Computed values

Task: estimate the r2SCAN meta-GGA result for GaAu$_{6}$Ag (space group Amm2).
Answer: CIE L* 88, a* 1, color parameter b* 14 and chroma (C*$_{ab}$) 14

Q: What does r2SCAN meta-GGA give for Ir$_{2}$Ni$_{4}$Sr$_{3}$As$_{6}$ (space group Immm)?
A: The CIE L* is 72, the a* is 0.00, the color parameter b* is 11 and the chroma (C*$_{ab}$) is 11.

Task: estimate the r2SCAN+rVV10 result for CuAg$_{2}$SiTe$_{4}$ (space group I-4).
Answer: CIE L* 57, a* 1, color parameter b* -4 and chroma (C*$_{ab}$) 4

Task: estimate the r2SCAN meta-GGA result for ZnCuRu$_{2}$ (space group P4mm).
Answer: CIE L* 84, a* -1, color parameter b* -1 and chroma (C*$_{ab}$) 1